Calculated properties

crystal & space group & theory & plasma frequency ω$_p$ [eV] & RMS Fermi velocity [×10⁵ m/s] & ρ$_0$ × λ [×10⁻¹⁶ Ω m²] & smallest intraband plasma frequency [eV] & largest principal value of ω$_p$ [eV] & best-axis ρλ [×10⁻¹⁶ Ω m²] \\
\hline
NiInGa2 & Cmcm & r2SCAN & 5.68 & 8.63 & 13.8 & 5.34 & 6.11 & 11.5 \\
CeMnH$_5$ & Cmcm & r2SCAN & 0.63 & 1.04 & 138 & 0.37 & 0.82 & 80.9 \\